First-principles data

Crystal, Case, Method, Remark, Net Mo growth per cycle (400 °C) [atoms/nm²]
"three-reactant thermal ALD of molybdenum on the Mo(110) facet, with a MoO2Cl2 dose, then a NH3 dose, then a H2 dose", "doses: 10 Pa for 2 s then 100 Pa for 10 s then 100 Pa for 10 s, with 5 s purges", a mean-field microkinetic model on optB88-vdW//rev-vdW-DF2 (worse than guessing on published processes), "this model missed its lab check; saturation is unsure, as dense layers rebuild the surface; no growth of Mo, with solid MoO2 favoured; that may be false, as this functional puts deposition too far uphill", 0.00